Formula; System; Method; Remark; Quadrupole coupling eQVzz/h of ⁶⁹Ga [MHz]; Field-gradient asymmetry η; Net spin on the atom (in its Voronoi cell) [electrons]; Net s spin on the atom (in its PAW sphere) [electrons]; Net p spin on the atom (in its PAW sphere) [electrons]; Net d spin on the atom (in its PAW sphere) [electrons]
wurtzite GaN; complex of phosphorus at the nitrogen position and phosphorus at the nitrogen position (P_N–P_N), charge +1, spin 1/2, about Cs symmetry, nucleus: Ga with 3 N at 1.92 Å and 1 P at 2.29 Å, 2.29 Å from the atom with the most spin, mean of 2 alike; HSE06; this charge is never the stable one; 26.3; 0.10; 0.055; 0.003; 0.031; 0.011